## (OF2)(PF5) (space group Pm)
HSE results
computed smallest valence-to-conduction band separation at the same k-point: 6.26 eV

## palmierite-type barium phosphate
r²SCAN results
computed smallest valence-to-conduction band separation at the same k-point: 5.97 eV

## Ta2V4O9 (space group P-3c1)
r2SCAN+U results
computed smallest valence-to-conduction band separation at the same k-point: 1.68 eV

## Li2CdSi (space group F-43m)
HSE results
computed smallest valence-to-conduction band separation at the same k-point: 1.31 eV

## lutetium pyrogermanate (space group C2/m)
HSE results
computed smallest valence-to-conduction band separation at the same k-point: 5.75 eV

## Mg6ZrS8 (space group Fm-3m)
HSE results
computed smallest valence-to-conduction band separation at the same k-point: 3.06 eV
density: 2.89 g/cm^3
energy above the lowest-energy combination of other phases: 17 meV atom⁻¹

## MnSi3P5 (space group P1)
HSE results
computed smallest valence-to-conduction band separation at the same k-point: 1.87 eV

## Cu2CdSiS4 (space group Pc)
HSE results
computed smallest valence-to-conduction band separation at the same k-point: 2.55 eV
density: 4.20 g/cm^3
energy above the lowest-energy combination of other phases: 10 meV atom⁻¹
measured: Cu2CdSiS4 (orthorhombic, Pmn21): band gap = 2.45 eV, density = 4.27 g/cm³ (X-ray density)

## MgHg3As16 (space group P-1)
HSE results
computed smallest valence-to-conduction band separation at the same k-point: 0.80 eV

## K3Na2AlGe2S8 (space group P-1)
HSE results
computed smallest valence-to-conduction band separation at the same k-point: 3.75 eV

## Ca2Hf3O8 (space group R-3m)
HSE results
computed smallest valence-to-conduction band separation at the same k-point: 5.97 eV
computed band gap with SOC: 5.75 eV

## SbICl2 (space group Pnma)
HSE06+D3 results
computed smallest valence-to-conduction band separation at the same k-point: 3.72 eV
density: 4.20 g/cm^3
energy above the lowest-energy combination of other phases: 29 meV atom⁻¹

## BaMg2Sb2 (space group P-3m1)
r²SCAN results
computed smallest valence-to-conduction band separation at the same k-point: 1.96 eV

## Sm3Au3Bi4 (space group I-43d)
HSE results
remark: 4f levels left out
computed smallest valence-to-conduction band separation at the same k-point: 0.82 eV

## gadolinium oxide (space group C2/m)
HSE results
computed smallest valence-to-conduction band separation at the same k-point: 5.52 eV
computed band gap with SOC: 5.31 eV
measured: Gd2O3 (bixbyite, Ia-3): band gap = 5.3 eV

## Ba2AuP (space group Fm-3m)
r2SCANh results
computed smallest valence-to-conduction band separation at the same k-point: 1.50 eV
density: 6.82 g/cm^3
energy above the lowest-energy combination of other phases: 44 meV atom⁻¹